TiAl₃ (space group I4/mmm), substitutional Ag impurity at the Al site, most favorable crystallographically distinct site, rich conditions limited only by the pure elements or spontaneous vacancies, no other intermetallics or compounds included
functional: PBEsol on r2SCAN geometries
remark: not checked against measurements
defect formation energy of dissolved Ag, Ti-rich chemical potentials, bulk Ag reference: 0.35 eV
defect formation energy of dissolved Ag, Al-rich chemical potentials, bulk Ag reference: 0.89 eV

Si₃₆O₇₅H₆ model of amorphous SiO₂ with a 1:6 OH-to-Si ratio, one N2 molecule, most stable location in one simulation box, center-to-nearest-atom distance in undisturbed glass: 3.23 Å, shortest contact: N···O 3.16 Å
functional: r2SCAN on r2SCAN+rVV10 geometries
remark: not checked against measurements; the glass is a bond-switching model
gas insertion energy E_ins (w.r.t. the free gas, negative for binding): -0.10 eV

interstitial Al in amorphous Ta₅₀N₃₂O₁₈, initial guess: largest voids, structure relaxed, mean across sites
functional: RPBE on r2SCAN geometries
remark: not checked against measurements; a learned potential made the glass; the glass settled further at some sites
E_sol (ref. bulk Al): 0.32 eV

NiSi (space group Pnma), Na on Si's site, rich limits set by the pure elements or spontaneous vacancies, ignoring other compounds
functional: r²SCAN
remark: not checked against measurements
defect formation energy of dissolved Na, Ni-rich chemical potentials, bulk Na reference: 1.05 eV
defect formation energy of dissolved Na, Si-rich chemical potentials, bulk Na reference: 1.99 eV

glassy SiO₂, one CO molecule, most stable location in one simulation box, center-to-nearest-atom distance in undisturbed glass: 3.07 Å, shortest contact: C···O 3.04 Å
functional: r2SCAN+rVV10
remark: not checked against measurements; a learned potential made the glass
gas insertion energy E_ins (w.r.t. the free gas, negative for binding): -0.30 eV
ZPE correction to the solution energy: 0.02 eV

RuAl (space group Pm-3m), O trapped at a vacancy of Al, O next to 2 Al and 2 Ru, one Ru atom moved from its own site to a site of Al, including the vacancy's formation, O taken from H2O with release of H2, removed Al referred to the pure element
functional: r²SCAN
remark: not checked against measurements
solution energy E_sol excluding zero-point energy: 4.56 eV
E_sol (with ZPE): 4.33 eV

MoN (space group Pnma), substitutional Si impurity at the N site, chemical-potential range limited by precipitation of the pure elements or by vacancies forming spontaneously, without other compounds as competing phases
functional: optB86b-vdW on r2SCAN geometries
remark: not checked against measurements; the perfect host can distort, which makes this less sure
defect formation energy of dissolved Si, Mo-rich chemical potentials, bulk Si reference: 3.04 eV
defect formation energy of dissolved Si, N-rich chemical potentials, bulk Si reference: 4.12 eV

WN (space group Pm-3m), substitutional Ni impurity at the N site, chemical-potential range limited by precipitation of the pure elements or by vacancies forming spontaneously, without other compounds as competing phases
functional: RPBE on r2SCAN geometries
remark: not checked against measurements
defect formation energy of dissolved Ni, W-rich chemical potentials, bulk Ni reference: 1.95 eV
defect formation energy of dissolved Ni, N-rich chemical potentials, bulk Ni reference: 2.43 eV

W (space group Im-3m), P trapped at a vacancy, P coordination: 14 W, incl. E_f(vacancy), P source: PH₃, H₂ released
functional: r²SCAN
remark: not checked against measurements
solution energy E_sol excluding zero-point energy: 1.45 eV
E_sol (with ZPE): 1.24 eV

Co (space group Fm-3m), interstitial C, ferromagnetic, most stable site, C next to 6 Co, C taken from diamond
functional: PBEsol on rescaled RPBE geometries
remark: the same calculation in RPBE missed its lab check on heats of solution
solution energy E_sol excluding zero-point energy: 0.24 eV

Al₃Sc (space group Pm-3m), substitutional Co impurity at the Sc site
functional: PBEsol on r2SCAN geometries
remark: not checked against measurements
solution energy of Co relative to bulk Co and bulk Sc: 2.25 eV

WSi₂ (space group I4/mmm), Mo interstitial defect
functional: optB86b-vdW on r2SCAN geometries
remark: not checked against measurements; may not be converged with the cell's size
dissolution energy of Mo, referenced to bulk Mo: 7.70 eV

an extra Cu atom in amorphous TiSi2O6, charge +1, Fermi level at mid-gap, mean over cells' lowest sites
functional: r²SCAN
remark: not checked against measurements; a learned potential made the glass
E_sol (ref. bulk Cu): 0.24 eV
solution energy referenced to the isolated Cu atom: -3.66 eV

Ru (space group P6₃/mmc), C interstitial defect, C at the most stable site, with 6 Ru neighbors, diamond reference
functional: PBEsol on rescaled r2SCAN geometries
remark: the same calculation in r2SCAN missed its lab check on heats of solution
solution energy E_sol excluding zero-point energy: 1.59 eV

amorphous BN (sp²-bonded) containing one interstitial Sn atom, q = +2 e, Fermi level in mid-gap, arithmetic mean over the global-minimum sites of the cells
functional: r2SCAN+rVV10 on r2SCAN geometries
remark: not checked against measurements; the glass is a bond-switching model; the glass settled further in some cells
E_sol (ref. bulk Sn): 0.85 eV
solution energy referenced to the isolated Sn atom: -2.54 eV

borosilicate glass (4 B : 15 Si) with a single In interstitial, q = +2 e, Fermi level in mid-gap, arithmetic mean over the global-minimum sites of the cells
functional: r2SCAN+rVV10 on r2SCAN geometries
remark: not checked against measurements; the glass is a bond-switching model
E_sol (ref. bulk In): 3.75 eV
solution energy referenced to the isolated In atom: 1.11 eV

RhSi (space group Pnma), O trapped at a vacancy of Si, O next to 2 Si and 1 Rh, including the vacancy's formation, O taken from H2O with release of H2, removed Si referred to the pure element
functional: RPBE on rescaled r2SCAN geometries
remark: not checked against measurements
solution energy E_sol excluding zero-point energy: 4.11 eV
solution energy including r2SCAN zero-point energy: 3.88 eV

TaN (space group P-6m2), substitutional Ni impurity at the N site, chemical-potential range limited by precipitation of the pure elements or by vacancies forming spontaneously, without other compounds as competing phases
functional: r²SCAN
remark: not checked against measurements; may not be converged with the cell's size
defect formation energy of dissolved Ni, Ta-rich chemical potentials, bulk Ni reference: 5.47 eV
defect formation energy of dissolved Ni, N-rich chemical potentials, bulk Ni reference: 8.13 eV

CuAl₂ (space group I4/mcm), substitutional Mg impurity at the Al site
functional: PBEsol on r2SCAN geometries
remark: not checked against measurements
solution energy of Mg relative to bulk Mg and bulk Al: 0.21 eV

borosilicate glass (4 B : 15 Si) with a single Ru interstitial, q = +2 e, Fermi level in mid-gap, arithmetic mean over the global-minimum sites of the cells
functional: r²SCAN
remark: not checked against measurements; the glass is a bond-switching model
E_sol (ref. bulk Ru): 6.89 eV
solution energy referenced to the isolated Ru atom: 0.62 eV

an extra La atom in amorphous Al2SiO5, charge 0, mean over cells' lowest sites
functional: PBEsol on r2SCAN geometries
remark: not checked against measurements; a learned potential made the glass; charge or spin leaves the guest in some cells
E_sol (ref. bulk La): -0.91 eV
solution energy referenced to the isolated La atom: -5.66 eV

Ni₂Si (space group Pnma), C trapped at a vacancy of Ni, the lowest of the inequivalent Ni sites, C next to 3 Ni and 3 Si, including the vacancy's formation, C taken from diamond, removed Ni referred to the pure element
functional: r²SCAN
remark: not checked against measurements
solution energy E_sol excluding zero-point energy: 3.62 eV

Si₃₂P₄O₇₄ supercell representing PSG with Si/P = 8, one Xe atom, most stable location in one simulation box, center-to-nearest-atom distance in undisturbed glass: 3 Å, shortest contact: Xe···O 3.21 Å
functional: r2SCAN+rVV10
remark: not checked against measurements; the glass is a bond-switching model
gas insertion energy E_ins (w.r.t. the free gas, negative for binding): -0.19 eV
ZPE correction to the solution energy: 0.01 eV

Ru_i in a-SiBCN:H (8% H), q = +3 e, Fermi level in mid-gap, arithmetic mean over the global-minimum sites of the cells
functional: r²SCAN
remark: not checked against measurements; the glass is a bond-switching model; the guest binds to a flaw of the glass in some cells; the glass settled further in some cells; charge or spin leaves the guest in some cells
E_sol (ref. bulk Ru): 3.84 eV
solution energy referenced to the isolated Ru atom: -2.43 eV